Simulation summary

DFT-r2SCAN gives MgUSr2O6 (space group Fm-3m) a bulk modulus B of 123 GPa.